Computed values

r2SCAN ΔSCF on r2SCAN+rVV10 geometries gives a surface Hf atom (bonded to 4 F and 4 O; 2.2 Å below the adsorbate-free surface's top heavy atom) beside intact adsorbed HNMe2 on fluorinated monoclinic HfO2(-111) surface (18.3 F/nm²) (adsorbate coverage of 0.76 per nm²) (remark: its lab check passed, but had no case like this; the surface is metastable, as it has a lower form; its calibration, in a metal, may not carry over; a bond of the surface opens; less sure for a transition metal in a compound) a binding energy E_b of the hafnium 4f7/2 level with respect to the vacuum level of the surface without adsorbates (calibrated to one measured line) of 24.78 eV.